First-principles data

* substitutional Si–V_Rh pair diffusion along the Σ3 (111)[11̄0] symmetric tilt grain boundary in CsCl-type RhAl: r2SCAN (remark: not checked against measurements) E_seg relative to the same defect in bulk RhAl (negative = bound) -2.98 eV